CuRu4Ta3 [Pmmm, No. 47], neutral Cu_Ta center (8-fold site), pure-element reservoirs, 32-atom supercell by r²SCAN+D3(BJ)-ATM (remark: doubtful: it includes the strain energy of another functional's geometry) → ΔEf 1.08 eV
Ta2Bi4O11 [P-1, No. 2] by DSH → calculated widest band gap in the vicinity of the Fermi level 4.714 eV, calculated occupied-unoccupied gap 4.714 eV
AlCuNiCo(110) surface [F-43m, No. 216], film thickness 4.0 Å by PBEsol+DMFT → long-time d-shell moment in the paramagnet (maximum over sites) 0.912 Bohr magnetons, largest instantaneous d-shell magnetic moment 1.534 Bohr magnetons, quasiparticle mass enhancement factor m*/mb 2.784
CoRuSi2(001) surface [P2_1, No. 4], film thickness 9.2 Å by GGA-PBEsol → work function 4.59 eV
Sn2GaIn6(100) surface [C2/m, No. 12], film thickness 6.2 Å by BEEF-vdW → calculated band gap Eg 0.00 eV
CaSe2O5 [C2/c], (001) surface, 5.4 Å film by r²SCAN → surface energy γ 0.26 J/m^2
CaPdCuGa2 [I-4m2], (100) surface, 6.4 Å film by HSE (remark: doubtful) → DOS near EF (about ±0.2 eV) 0.364 states/eV per atom
K3NO3 [I4cm], Sr substituting for K (6-fold site), 16.7% Sr by GGA-PBEsol → total spin magnetic moment of the cell 1 Bohr magnetons, highest spin moment of any atom 0.173 Bohr magnetons